Computed values

r2SCAN+rVV10//rev-vdW-DF2 gives HfCl$_3$ on Si-terminated HfSi(210) (b < c < a setting) (remark: the same calculation in rev-vdW-DF2 missed its lab check on binding energies) a Gibbs adsorption energy within the harmonic approximation at 200 °C and 10 Pa of -2.61 eV, a Gibbs adsorption energy within the harmonic approximation at 300 °C and 10 Pa of -2.33 eV and a Gibbs adsorption energy within the harmonic approximation at 400 °C and 10 Pa of -2.06 eV.

r2SCAN with spin–orbit coupling predicts that Hf$_5$GaSn$_3$ (P6$_3$/mcm) (DFT-r2SCAN optimised crystal structure) has a (ρ₀λ)_a, constant mean free path of 31.1 ×10⁻¹⁶ Ω m², a product of bulk resistivity and electron mean free path for current along c, with constant mean free path of 14.1 ×10⁻¹⁶ Ω m² and a ρ×λ figure of merit (constant mean free path, from the isotropic average of the conductivity tensor) of 22.2 ×10⁻¹⁶ Ω m².